GaAs, substitutional Ir impurity at the Ga site (IrGa), charge +1, spin 1/2, about C3v symmetry, nucleus: As with 4 Ga at 2.45 to 2.46 Å, 6.22 Å from the atom with the most spin, mean of 3 alike by HSE (remark: sensitive to the k-mesh; rough, as it's sensitive to the k-mesh) -> ⁷⁵As NQCC 12.0 MHz, asymmetry parameter η 0.61